Sr5CdO6 in Pmmm, No. 47 was studied in DFT (PBEsol), where its electron effective mass equals 0.40 m_e.